DFT results

MgZnSe2 (P3m1) | MACE-MPA-0 (machine-learned potential) | Voigt–Reuss–Hill shear modulus 19.84 GPa | E_VRH 52.53 GPa | C11 78.99 GPa | C12 39.51 GPa | C13 30.53 GPa | C33 87.71 GPa
CdBeSSe (P-4m2, no. 115) | PET-MAD-S 1.6 (machine-learned potential) | Voigt–Reuss–Hill shear modulus 30.58 GPa | E_VRH 79.83 GPa | C11 113.7 GPa | C12 28.61 GPa | C13 56.03 GPa | C33 110.4 GPa
alpha-boron (R-3m, no. 166), P = 2.5 GPa | r²SCAN | Voigt–Reuss–Hill shear modulus 214.9 GPa | E_VRH 488.8 GPa | C11 483.1 GPa | C12 117.4 GPa | C13 45.32 GPa [measured: B (amorphous) at ambient pressure: Young's modulus 441 GPa; B (phase not stated) at ambient pressure: shear modulus 201 GPa (ceramic, ultrasonic velocity)]
PdPt3Al8 (Pm-3m, no. 221) | PET-OMAD-S (machine-learned potential) | Voigt–Reuss–Hill shear modulus 45.81 GPa | E_VRH 123.0 GPa | maximum zone-centre phonon frequency ω_max of the modelled cell 331.6 cm^-1 | ΔE_mix vs. Fm-3m PdAl2 and Fm-3m PtAl2 1.542 meV/atom | Poisson's ratio (Voigt–Reuss–Hill average) 0.343 | longitudinal acoustic velocity (polycrystalline average) 5.100 km s⁻¹
Mg3CoMn6O16 (P3m1, no. 156) | r²SCAN (remark: not the ground state) | Voigt–Reuss–Hill shear modulus 75.77 GPa | E_VRH 197.1 GPa | maximum zone-centre phonon frequency ω_max of the modelled cell 732.8 cm^-1 | maximum site-projected spin moment 2.639 μ_B | ΔE_mix vs. P63mc Mg2Mn3O8 and P63mc Co2Mn3O8 -5.188 meV/atom | Poisson's ratio (Voigt–Reuss–Hill average) 0.300
Sn5S4Te (R-3m) | GGA-PBEsol | Voigt–Reuss–Hill shear modulus 32.24 GPa | E_VRH 81.57 GPa | C11 100.1 GPa | C12 31.34 GPa | C13 44.67 GPa | C33 79.28 GPa
SnPb3Cl8 (Cm) | SevenNet-l3i5 (machine-learned potential) | Voigt–Reuss–Hill shear modulus 6.98 GPa | E_VRH 18.29 GPa | maximum zone-centre phonon frequency ω_max of the modelled cell 199.1 cm^-1 | ΔE_mix vs. P21/m PbCl2 and P21/m SnCl2 0.841 meV/atom | Poisson's ratio (Voigt–Reuss–Hill average) 0.311 | longitudinal acoustic velocity (polycrystalline average) 2.347 km s⁻¹
MgYNO (P4/mmm) | GGA-PBEsol | Voigt–Reuss–Hill shear modulus 114.9 GPa | E_VRH 277.1 GPa | C11 291.0 GPa | C12 66.69 GPa | C13 88.70 GPa